Simulation summary

| compound | symmetry | system | method | remark | result |
|---|---|---|---|---|---|
| Ba3FeSn2O9 | P-3m1 | - | MS1 | - | electronic density of states near the Fermi level (within about 0.4 eV) 0.094 states/eV per atom; degree of spin polarisation around EF 96.68 %; highest spin moment of any atom 3.486 μB |
| Pb6Ba | Cmcm, #63 | - | HSE06 hybrid DFT | - | electronic density of states near the Fermi level (within about 0.4 eV) 0.408 states/eV per atom |
| Bi2Cu4CoAu5 | Cm, #8 | in the Ni5CoCu4Bi2 lattice | r2SCAN meta-GGA | doubtful: it relaxed to a cell whose proportions differ from the given one's by over 8% | electronic density of states near the Fermi level (within about 0.4 eV) 0.292 states/eV per atom; degree of spin polarisation around EF -18.23 %; highest spin moment of any atom 1.523 μB |
| Ag3NiCo3Ru | P1, #1 | P1 configuration, 47% heteroatomic pairs | DFT (PBEsol) | - | electronic density of states near the Fermi level (within about 0.4 eV) 1.079 states/eV per atom; degree of spin polarisation around EF -52.18 %; highest spin moment of any atom 1.815 μB; total energy with respect to the P1 configuration with 40% unlike-atom pairs 9.207 meV atom⁻¹ |
| Co3V | P6_3/mmc, #194 | -1.5% (0001) biaxial strain | r2SCAN meta-GGA | doubtful: the average over energy may be far from the value at the Fermi level itself, and can even change the other way | electronic density of states near the Fermi level (within about 0.4 eV) 0.792 states/eV per atom |
| Sc2Y3SiTe5 | C2/m, #12 | +1.6% (010) biaxial strain | HSE06 hybrid DFT | - | electronic density of states near the Fermi level (within about 0.4 eV) 0.267 states/eV per atom; ΔE vs. the undeformed cell 6.033 meV atom⁻¹; ⟨σ∥⟩ (tension positive) 1.960 GPa |
| Pd6AuCu2Sn3 | Pmmm | -1.5% biaxial strain in the (010) plane | DFT (PBEsol) | - | electronic density of states near the Fermi level (within about 0.4 eV) 0.444 states/eV per atom; ΔE vs. the undeformed cell 3.371 meV atom⁻¹; ⟨σ∥⟩ (tension positive) -2.525 GPa |
| Sn3TaS2Se6 | P3m1, #156 | - | r²SCAN+rVV10 | - | electronic density of states near the Fermi level (within about 0.4 eV) 0.210 states/eV per atom |